## Sc2Zr2FeRuCo2 in I4mm
HSE06 results
theoretical VBM–CBM gap: 0.0 eV

## BiIrTe in Pca2₁
PBEsol results
theoretical VBM–CBM gap: 0.4 eV